{"compound": "monoclinic La3Au2Ga2", "space_group": "C2/m, no. 12", "method": "r2SCAN", "cell volume per atom [A^3/atom]": 26.8}
{"compound": "orthorhombic Hf3Nb3Pt2", "space_group": "Pmm2, no. 25", "method": "PET-OMat-S (machine-learned potential)", "cell volume per atom [A^3/atom]": 18.6}
{"compound": "trigonal HfZrC2", "space_group": "P3m1, no. 156", "method": "MACE-MPA-0 (machine-learned potential)", "cell volume per atom [A^3/atom]": 12.9}
{"compound": "orthorhombic NbWHf2Te8", "space_group": "Pmm2, no. 25", "method": "r2SCAN+rVV10", "cell volume per atom [A^3/atom]": 28.6}